Calculated properties

According to RPBE, Mo substituting for Si at the Σ11 (113)[1-10] symmetric tilt grain boundary in fluorite CoSi2 (boundary loaded with 1.07 solute atoms per nm²) (remark: not checked against measurements) has a segregation energy from the same sort of site in bulk CoSi2 (negative if bound) (most stable site) of -0.22 eV.